r2SCAN meta-GGA gives the (001) surface of CaRuIrSi2 (I-4m2) an electron work function of 1.97 eV.
r2SCAN meta-GGA predicts that the (110) surface plane of MgYSi (No. 139) has an electron work function of 2.94 eV.
r2SCAN meta-GGA gives the (10-10) surface plane of Pt2Er3 (No. 148) an electron work function of 3.40 eV.
r²SCAN+rVV10 predicts that the (110) surface plane of half-Heusler NiTiSb (spin-restricted) has an electron work function of 4.47 eV.